Computed values

[optB88-vdW] CuNi3Y2 (#194), neutral copper antisite on the yttrium site (CuY), 36-atom simulation cell: density of states within about 0.4 eV of the Fermi level = 0.602 states/eV per atom
[r²SCAN] Ga2Al5As7 (R3m), neutral Al-on-Ga antisite (site 1 of 2), 42-atom cell: computed widest gap near the Fermi level = 1.678 eV, computed gap between filled and empty levels = 1.678 eV
[HISS] Sn3Pt2 (#167), (10-11) surface plane, t_film = 11.1 Å (remark: doubtful: it includes the strain energy of another functional's geometry): surface energy = 1.12 J/m2
[r2SCAN+rVV10] ordered GeS0.125Se0.875 (#6), gallium substituting for germanium (GaGe) (site 4 of 6), 12.5% Ga substitution: lattice constant a = 4.683 Å, lattice constant b = 7.436 Å, lattice constant c = 10.59 Å, mean distance from the doped site to its 3 nearest neighbours = 2.557 Å, change in volume per atom = -1.683 %
[r2SCAN+D3(BJ)-ATM] CaTiO3 (calcium titanate) (#74), arsenic substituting for oxygen (AsO) (4-fold site), substitution level 1/24 (remark: doubtful: it includes the strain energy of another functional's geometry): substitution energy = 8.77 eV
[SevenNet-0 (machine-learned potential)] ordered Mg1.5Cd0.5Pt3Si (#160): volume = 16.5 Å³/atom
[SCAN+rVV10] ordered Cs0.75Na0.25Te (#71), (010) surface plane, t_film = 9.7 Å: work function = 3.59 eV
[rev-vdW-DF2] ordered GaTe0.25Se0.5S0.25 (#6): computed band gap = 0.62 eV